Computed values

r2SCAN+rVV10 gives the reaction Mo(CO)5* + H2 → Mo(CO)5(H2) (which leaves the surface) on Cu2O(100) with 5.6 bridging OH per nm² (a model of copper's native oxide), carrying the product of Mo(CO)6 → Mo(CO)5* + CO (surface cell area 1.43 nm²) a product-state length of the newly formed Mo–H bond of 1.97 Å. r2SCAN+rVV10 predicts that the reaction MoOF5* + H2 → MoHOF4* + HF on amorphous Al2O3 with 7.2 OH per nm², carrying the product of MoF6 → MoF5* + F* (with one of the surface's O pulled off it and onto the Mo in the product's settled form, so that the unit has no bond to the surface) (1.11 nm² cell) (remark: one patch of a glass that a learned potential made; the precursor's own reaction is doubtful; the slab has a lower form) has a product-state length of the newly formed Mo–H bond of 1.66 Å. r2SCAN+rVV10 gives the reaction MoCl4* + H2 → MoHCl3* + HCl on AlN(0001) with θ(NH₂) = 0.75 and θ(NH₃) = 0.25 on top-layer Al, holding the chemisorbed fragment from N-H* + MoCl₅ → N-MoCl₄* + HCl (surface cell area 1.00 nm²) (remark: the polar slab has an unscreened field; the precursor's own reaction is doubtful) a product-state length of the newly formed Mo–H bond of 1.71 Å. r2SCAN+rVV10 predicts that the reaction Mo(NtBu)2(NMe2)* + H2 → MoH(NtBu)2* + HNMe2 on amorphous SiO₂ slab with a surface OH density of 4.1 nm⁻² after a single ligand exchange between (NtBu)2(NMe2)2Mo and O-H* giving O-Mo(NtBu)2(NMe2)* and Me2NH (surface cell area 1.45 nm²) (remark: one patch of a glass that a learned potential made; the slab has a lower form) has a product-state length of the newly formed Mo–H bond of 1.71 Å.